Calculated properties

r2SCAN+rVV10 gives TaW3S7Te (space group P3m1) a density of states N(E) averaged over approximately EF ± 0.4 eV of 0.205 states/eV per atom.
rMS-RPBEl gives a neutral V_Ta center in Ta2NbWRu2 intermetallic (space group Cmmm, orthorhombic) (supercell of 24 atoms) a density of states N(E) averaged over approximately EF ± 0.4 eV of 0.463 states/eV per atom.
OFR2 predicts that a Sn_In center in La2Pd4InAl intermetallic (space group P-3m1, trigonal) (1-in-4 replacement) has a density of states N(E) averaged over approximately EF ± 0.4 eV of 0.564 states/eV per atom.
PBEsol+D3(BJ) gives Ag substituting for Mg in Mg2Al3B10 (space group P6/mmm) (25% Ag) a density of states N(E) averaged over approximately EF ± 0.4 eV of 0.120 states/eV per atom.
rVV10 predicts that ZrTiTa2Sn2Te12 (space group P1, triclinic) has a density of states N(E) averaged over approximately EF ± 0.4 eV of 0.491 states/eV per atom and a mixing enthalpy with respect to Cm ZrTaSnTe6 and Cm TiTaSnTe6 of 1.936 meV per atom.
r2SCAN+D3(BJ)-ATM predicts that Bi substituting for Ti in Ti3AuH3 (space group Pm-3n) (1 in 12) has a density of states N(E) averaged over approximately EF ± 0.4 eV of 0.540 states/eV per atom.
DFT (r2SCAN) predicts that a Ru_Ir center in Mg3ZrIr4 intermetallic (space group P4/mmm, tetragonal) (1-in-16 replacement) has a density of states N(E) averaged over approximately EF ± 0.4 eV of 0.430 states/eV per atom.
hybrid DFT (HSE06) gives Sr3MgP (space group Pm-3m) a density of states N(E) averaged over approximately EF ± 0.4 eV of 0.689 states/eV per atom.
DFT-PBEsol gives Sr2Ag3InGa4 intermetallic (space group P-4m2, tetragonal) a density of states N(E) averaged over approximately EF ± 0.4 eV of 0.458 states/eV per atom.
DFT-PBEsol gives Y2NiCuC (space group P4/mmm) a density of states N(E) averaged over approximately EF ± 0.4 eV of 0.640 states/eV per atom.
hybrid DFT (HSE06) predicts that a neutral Cu vacancy in Au2CuZn4 (space group R-3m) (28-atom cell) (remark: doubtful) has a density of states N(E) averaged over approximately EF ± 0.4 eV of 0.216 states/eV per atom.
r2SCAN+D3(BJ)-ATM+SOC predicts that In substituting for Ag in LaAg2Al2 (space group I4/mmm) (10% In) has a density of states N(E) averaged over approximately EF ± 0.4 eV of 0.515 states/eV per atom.
DFT-PBEsol gives Sn substituting for In in ZrPdIn2 (space group P4/mmm) (1 in 16) a density of states N(E) averaged over approximately EF ± 0.4 eV of 0.429 states/eV per atom.
DFT (r2SCAN) predicts that a Zn_Ta center in Ta3Sn intermetallic (space group Pm-3n, cubic) (1-in-24 replacement) has a density of states N(E) averaged over approximately EF ± 0.4 eV of 0.757 states/eV per atom.
r2SCAN+D3(BJ) gives CdI2-type ZrTe2 a density of states N(E) averaged over approximately EF ± 0.4 eV of 0.248 states/eV per atom.
OFR2 gives Ca3Au8Si3 (space group P-1) a density of states N(E) averaged over approximately EF ± 0.4 eV of 0.360 states/eV per atom.